Simulation summary

Sn3GeO8 [#148], neutral vacancy on the Sn sublattice, 24 atoms per supercell; GGA-PBE; net μ_spin per cell: 4 μ_B; max. atomic spin moment ms: 0.386 μ_B
Li3Al2GaO6 [C2/m], neutral Li vacancy (site 1 of 2), 48-atom cell; optB86b-vdW (remark: doubtful: the moment doesn't fit the electron count, so bands are partly filled on this k-mesh); net μ_spin per cell: 0.701 μ_B; max. atomic spin moment ms: 0.075 μ_B